First-principles data

crystal; case; theory; remark; minimum segregation energy over all sites, relative to a substitutional site in bulk Cu (negative if bound) [eV]
Cl at the Σ11 (113)[1-10] symmetric tilt grain boundary of fcc Cu; area per solute atom of 0.85 nm²; RPBE; the same calculation in r2SCAN missed its lab check; -0.42